First-principles data

[DFT (r2SCAN)] zinc-blende AlN: lattice constant a = 4.370 Å, crystal density = 3.262 g/cm3, average distance from each atom to its closest neighbor = 1.892 Å, mean interatomic distance between aluminum and its 4 nearest neighbouring atoms = 1.892 Å; vs lab value: a = 4.38 Å (zincblende, metastable polytype); AlN (phase not stated): density 3.26 g/cm³ (298 K, hexagonal)
[DFT-PBEsol] tetragonal BiAsO4 (I4_1/a), -1% biaxial strain in the (110) plane (remark: without LO-TO splitting): highest phonon wavenumber at q = 0 (without LO–TO splitting) = 783 cm-1
[DFT (r2SCAN)] Sc2ZrPt3 (Immm): lowest zone-center optical phonon frequency (negative if imaginary) = 67.55 cm-1
[DFT-PBEsol] orthorhombic Cu6SnWSe4S4 (Imm2), +1.6% biaxial strain in the (010) plane: strain energy E_s = 3.225 meV per atom, average in-plane normal stress (+ tensile, − compressive) = 1.561 GPa
[MACE-MPA-0 (machine-learned potential)] rhombohedral Sn4MgSe2Te3 (R3m), on the lattice of Pb4MgSe2Te3 (remark: without LO-TO splitting): highest phonon wavenumber at q = 0 (without LO–TO splitting) = 167 cm-1
[hybrid DFT (HSE06)] orthorhombic InAl4PAs4 (Imm2): lowest zone-center optical phonon frequency (negative if imaginary) = 57.80 cm-1
[optB88-vdW] ScInN2 (Cmmm): computed band gap = 1.12 eV
[MACE-MPA-0 (machine-learned potential)] W2IrNi (Pmm2): Voigt–Reuss–Hill shear modulus = 117.8 GPa, aggregate Young's modulus Y (VRH) = 313.7 GPa, ν (Hill average) = 0.331, longitudinal sound speed in the polycrystalline material = 5.090 km/s, isotropic aggregate V_S = 2.558 km/s, θ_D from the mean sound velocity = 352.2 K
[WC] rhombohedral YRhF6 (R-3): cell volume per atom = 15.8 Å^3/atom
[DFT-PBEsol] orthorhombic WMoRuNi (Pmm2): room-temperature resistivity = 29.7 micro-ohm cm
[rev-vdW-DF2] tetragonal Ru3InSiGe (I4/mmm) (remark: doubtful: it includes the strain energy of another functional's geometry): formation energy per atom = -0.17 eV per atom
[DFT-PBEsol] cubic VMnAl2 (F-43m), -2% uniaxial strain along [110]: strain energy E_s = 2.744 meV per atom, uniaxial normal stress (compression negative) = -3.423 GPa
[PBEsol+D3] RbKCaSnO4 (P2/m): cell volume per atom = 15.0 Å^3/atom
[PET-OMat-S+D3(BJ) (machine-learned potential)] rhombohedral Sc2SbAsO6 (R3m), -1.6% biaxial strain in the (10-10) plane (remark: without LO-TO splitting): highest phonon wavenumber at q = 0 (without LO–TO splitting) = 752 cm-1
[r²SCAN-L] tetragonal TaRuNiCu (I-4m2): formation energy per atom = -0.16 eV per atom
[DFT (r2SCAN)] monoclinic SrCdH2O2F2 (Pm): effective mass of electrons = 0.48 m₀